{"compound": "As6 Ga5 In1", "space_group": "Cm, monoclinic", "method": "PBE", "mean distance from the In site to its 4 nearest neighbours [Å]": 2.640}
{"compound": "Cu1 In1 La4 O8", "space_group": "C2/m, monoclinic", "method": "PBEsol", "mean distance from the In site to its 4 nearest neighbours [Å]": 2.089}
{"compound": "ordered Sc0.25In0.25Al0.5N", "space_group": "Pm, monoclinic", "method": "PBE", "mean distance from the In site to its 4 nearest neighbours [Å]": 2.165}
{"compound": "ordered Sc0.5In0.5N", "space_group": "Cm, monoclinic", "method": "LDA", "mean distance from the In site to its 4 nearest neighbours [Å]": 2.133}